Computed values

formula  symmetry  case  functional  result
TiRu2Al3  P4/mmm  on the lattice of TiCo2Al3  r2SCAN  DOS within ~0.2 eV of EF 0.688 states/eV per atom; intraband plasma frequency ωp (isotropic average) 5.495 eV; intraband plasma frequency ωp (E ∥ ab) 5.892 eV; ωp ∥ c 4.600 eV; (ρλ)_avg over directions 8.442 10⁻¹⁶ Ω m²; (ρλ)_ab 7.278 10⁻¹⁶ Ω m²
Hf2AlB6  P6/mmm  -  r2SCAN  DOS within ~0.2 eV of EF 0.133 states/eV per atom